Simulation summary

formula	space group	method	volume [Å³ per atom]
ZnTa	P4/mmm	PET-MAD-S 1.6 (machine-learned potential)	15.7